Q: What does MACE-MPA-0 (machine-learned potential) give for Mg2CuZnO4 [P4mm]?
A: The Hill-averaged shear modulus GH is 63.83 GPa, the modulus of elasticity (Hill average) is 169.1 GPa, the elastic stiffness coefficient c11 is 290.5 GPa, the elastic stiffness coefficient c12 is 83.17 GPa, the elastic stiffness coefficient c13 is 137.8 GPa and the elastic stiffness coefficient c33 is 169.8 GPa.

Task: estimate the r2SCAN+rVV10 result for Al4C2Sn [R3m].
Answer: D(E) averaged from about 0.2 eV below to about 0.2 eV above EF 0.211 states/eV per atom

Task: estimate the GGA-PBE result for ZnSe [P6422].
Answer: calculated E_gap 0.49 eV
When ZnSe (F-43m) is measured, the band gap is 2.58 eV (298 K).

Task: estimate the PBEsol+D3(BJ) result for BiSb [P4/mmm] (started as Pm).
Answer: D(E) averaged from about 0.2 eV below to about 0.2 eV above EF 0.575 states/eV per atom

Task: estimate the GGA-PBEsol result for ordered ZnS0.6Se0.2Te0.2 [R3m].
Answer: calculated smallest valence-to-conduction band gap at the same k-point 0.205 eV

Task: estimate the GGA-PBE result for a free-standing 2D crystal of ZrSSe (on the lattice of SnSSe).
Answer: calculated smallest valence-to-conduction band gap at the same k-point 1.285 eV

Q: What does PET-OMAD-S (machine-learned potential) give for ordered Ge0.25Si0.75C [R3m] (at 5 GPa)?
A: The atomic volume is 10.9 Å³ per atom.

Q: What does TPSS give for Hf2TiCN2 [P3m1]?
A: The D(E) averaged from about 0.2 eV below to about 0.2 eV above EF is 0.301 states/eV per atom.